Simulation summary

| compound | space group | system | theory | remark | result |
|---|---|---|---|---|---|
| chalcopyrite MgSnSb2 | - | - | DFT (r2SCAN) | without LO-TO splitting | top zone-centre optical mode 256 cm^-1 |
| YRu2P2 | I4/mmm | - | DFT (LDA) | - | density of states within about 0.2 eV of the Fermi energy 0.382 states/eV per atom |
| ordered In0.4Ga0.6P0.4As0.6 | Imm2 | -2% biaxial strain in the (001) plane | hybrid DFT (HSE06) | - | frequency of the lowest Γ-point optical mode (negative values denote imaginary frequencies) 51.60 cm^-1 |
| MgCd2AsClI2 | Pm | on the lattice of MgZn2AsClI2 | PET-MAD-S 1.6 (machine-learned potential) | without LO-TO splitting | top zone-centre optical mode 345 cm^-1 |